First-principles data

HSE06 hybrid DFT predicts that C on O's site in bixbyite In2O3 (Ia-3) (net spin 1 μB at charge +5 and 0 μB at charge +4, in a metastable form at charge +4) (remark: it has rearranged away from the named sites; one charge is never the lowest (negative U); the same atoms are lower as another defect; an unsure charge correction; such values missed their lab check) has a Franck–Condon energy E<sub>FC</sub> in final charge state +5, from the ground-state geometry of initial charge state +4 of 0.79 eV, a Huang-Rhys parameter for charge state +5, from the relaxed geometry of charge state +4 of 57, an effective phonon energy ħΩ in charge state +5, along the +5/+4 configuration coordinate of 11 meV and an effective phonon energy ħΩ in charge state +4, along the +5/+4 configuration coordinate of 14 meV.
HSE06 hybrid DFT gives vanadium substituting for La in A-type La<sub>2</sub>O<sub>3</sub> (net magnetization 2 μB (q = 0), 3 μB (q = -1)) (remark: such values missed their lab check) a Franck–Condon energy E<sub>FC</sub> in final charge state 0, from the ground-state geometry of initial charge state -1 of 2.15 eV.
DD-r2SCAN predicts that B substituting for Be in bromellite (BeO) (net magnetization 0 μB (q = +1), 1 μB (q = 0)) (remark: one charge is never the lowest (negative U); from an extrapolated curve; such values missed their lab check) has a Franck–Condon energy E<sub>FC</sub> in final charge state 0, from the ground-state geometry of initial charge state +1 of 4.04 eV.
HSE06 hybrid DFT predicts that an interstitial Pt atom in α-Al<sub>2</sub>O<sub>3</sub> (R-3c) (net magnetization 0 μB (q = +4), 1 μB (q = +3)) (remark: the same atoms are lower as another defect; an unsure charge correction; such values missed their lab check) has a Franck–Condon energy E<sub>FC</sub> in final charge state +4, from the ground-state geometry of initial charge state +3 of 1.73 eV, a Huang-Rhys parameter for charge state +4, from the relaxed geometry of charge state +3 of 22, an effective phonon energy ħΩ in charge state +4, along the +4/+3 configuration coordinate of 71 meV, a Franck–Condon energy E<sub>FC</sub> in final charge state +3, from the ground-state geometry of initial charge state +4 of 1.81 eV, a Huang-Rhys parameter for charge state +3, from the relaxed geometry of charge state +4 of 25 and an effective phonon energy ħΩ in charge state +3, along the +4/+3 configuration coordinate of 65 meV.